L11 NiCu was studied in DFT-PBEsol, where its density of states within about 0.2 eV of the Fermi energy equals 0.852 states/eV per atom, its average band velocity magnitude at EF equals 3.478 10⁵ m/s and its relative total energy (P4/mmm phase taken as zero) equals -37.49 meV atom⁻¹.

Within DFT (LDA), SnSi3C2Ge2 (Pmm2) (+1.5% uniaxial strain along [010]) is found to have a density of states within about 0.2 eV of the Fermi energy of 0.225 states/eV per atom.

Within AM05, SrNbO2Se (P4/mmm) is found to have a density of states within about 0.2 eV of the Fermi energy of 0.324 states/eV per atom.

cubic Laves phase yttrium dialuminide was studied in LAK, where its density of states within about 0.2 eV of the Fermi energy equals 0.514 states/eV per atom.